Simulation summary

Compound, System, Method, Remark, Vacuum level with the adsorbate relative to that of the adsorbate-free surface [eV]
"silanol-terminated SiO2 (α-cristobalite, (101) face) with 4.9 single ≡Si–OH sites per nm²", "adsorbed product of the step O-Hf(OMe)3* → O-HfH(OMe)2* + H2C=O (earlier: Hf(OMe)4 monomer binds at O-H and loses OMe as MeOH), adsorbate coverage of 0.61 per nm²", r2SCAN on r2SCAN+rVV10 geometries, the product may have lower forms, -0.08
fluorinated (-111) facet of m-HfO2 (θ_F = 18.3 nm⁻²), "intact adsorbed EtSH, adsorbate coverage of 0.76 per nm²", r2SCAN on r2SCAN+rVV10 geometries, "the surface is metastable, as it has a lower form; a bond of the surface opens", -0.62
clean α-Al2O3(0001), "intact adsorbed SiHCl3, adsorbate coverage of 0.73 per nm²", r2SCAN on r2SCAN+rVV10 geometries, "at best metastable, as a reacted form is lower; a bond of the surface opens", 0.32
hydrogen-passivated Si(100)-2×1 surface with a single H on every dimer atom, "intact adsorbed AlCl3, adsorbate coverage of 0.85 per nm²", r2SCAN on r2SCAN+rVV10 geometries, -, 0.67